{"formula": "HfNb2WN4", "sg": "Pmm2", "xc": "r²SCAN+rVV10", "density of states within about 0.2 eV of the Fermi energy [states/eV per atom]": 0.183}
{"formula": "AuLa2", "sg": "R-3m", "case": "in the unit cell of La2Rh", "xc": "revTPSS", "density of states within about 0.2 eV of the Fermi energy [states/eV per atom]": 1.213, "mean Fermi speed [10⁵ m/s]": 3.192}
{"formula": "Ga4Co3Mn", "sg": "P4/mmm", "case": "+3% uniaxial strain parallel to [001]", "xc": "DFT-r2SCAN", "density of states within about 0.2 eV of the Fermi energy [states/eV per atom]": 0.504, "electron spin polarization in an energy window around EF [%]": 13.51, "highest spin moment of any atom [μB]": 3.283, "energy difference ΔE with respect to the unstrained lattice [meV atom⁻¹]": 5.380, "uniaxial normal stress (compression negative) [GPa]": -0.613}
{"formula": "Ba4CuZn", "sg": "P4/mmm", "case": "on the lattice of Ba4AgZn", "xc": "r²SCAN+SOC", "density of states within about 0.2 eV of the Fermi energy [states/eV per atom]": 1.106}